Calculated properties

When Li₄Pb₃Ni₃Nb₂O₁₆ (No. 8) is calculated with r2SCAN+U (remark: the magnetic order is undecided), the total magnetic moment per atom is 0.07 μB per atom. We ran r2SCAN+rVV10 on NiSe₂ (No. 166) (remark: the magnetic order is undecided) and found that its total magnetic moment per atom is 0.05 μB per atom.